DFT results

compound; symmetry; case; functional; remark; result
H-elimination step cyclo[C(CH3)CH2CH2CH2CH2CH]* → cyclo[C(CH3)CH2CH2CH2CHCH]* + H* on an Mo(110) slab; -; -; RPBE//rev-vdW-DF2; the reactant is unbound in this method, so this means little; intrinsic activation energy of the surface step, from the adsorbed reactant 0.21 eV
zinc-blende Si0.5Ge0.5; F-43m; phosphorus-vacancy pair (PGe–VSi), an ordered alloy, charge -2, spin 1/2, about Cs symmetry, nucleus: Si with 4 Ge at 2.40 to 2.44 Å, 4.44 Å from the atom with the most spin, mean of 2 alike; r2SCAN on HSE06 geometries; -; Voronoi spin population of the atom 0.013 electrons
anatase-phase TiO2 in which 1 Sr and 2 Ta replace Ti atoms in a cell of 16 formula units; -; lowest arrangement found, stress-free, space group C2; r2SCAN+rVV10; not checked against measurements; "effective coordination number (ECN) of titanium 5.6; largest titanium shift from the ideal position 0.25 Å; average bond length at the Sr sites 2.377 Å; shortest Sr–X bond (X = any bonded atom) 2.340 Å; effective coordination number (ECN) of strontium 6; largest strontium shift from the ideal position 0.16 Å"
the aqueous cleavage of the Si-Si bond of SiH(OSiH3)(SiH3)-SiH3 (a cluster model of silicon's native oxide) by water; -; 3 further explicit waters, in pure water, associative path; ωB97M-V/SMD//B3LYP-D4; "this method missed its lab check; the change with temperature is unreliable"; "Gibbs energy of activation at 80 °C taken as the largest increase from the reactants or any preceding minimum 115.3 kJ/mol; log₁₀(k_TST/s⁻¹) per bond (pure H₂O, 80 °C) -4.2; Gibbs energy of activation at 160 °C taken as the largest increase from the reactants or any preceding minimum 128.7 kJ/mol; log₁₀(k_TST/s⁻¹) per bond (pure H₂O, 160 °C) -2.6"
NiSi; Pnma; free-standing 0.83 nm thick (010) film, 5 atomic layers, 300 K, current along [001]; DFT-r2SCAN; not checked against measurements; "conductance per unit width in the ballistic limit 4.55 G₀/nm; area-normalized ballistic conductance 0.423 ×10¹⁵ S/m²; specific ballistic conductance (G/A) divided by its bulk value 0.841; conductivity ratio σ/σ_bulk assuming equal, constant relaxation times 0.498"
elementary step CH3CH* + * → CH2CH* + H* on Ru(10-15); -; -; rev-vdW-DF2; -; "C–H distance in the transition state, breaking bond 1.56 Å; ν_imag of the transition state (magnitude, slab frozen) 863 cm^-1; net charge on the adsorbate at the saddle point (Bader partitioning) -0.36 e; ΔZPE‡ (forward) -0.11 eV"
MeSH adsorbed on bare cubic TaN(100), distorted; -; coverage 0.65 per nm², intact; vdW-DF2; "the same calculation in r2SCAN+rVV10 missed its lab check; the thin slab distorts; the surface is metastable, as it has a lower form"; binding energy to the surface (negative if bound) -0.80 eV
hydroxylated (0001) surface of wurtzite-type ZnO, bearing 5.6 bridging OH groups per square nanometre; -; reaction O-H* + AlCl3 → O-AlCl2* + HCl (first ligand exchange), 1.08 nm² cell; HSE06-D3(BJ)//r2SCAN+rVV10; "not checked against measurements; a more strongly bound state lies off this path; the polar slab has an unscreened field"; precursor-state adsorption energy before reaction (negative = bound) -3.95 eV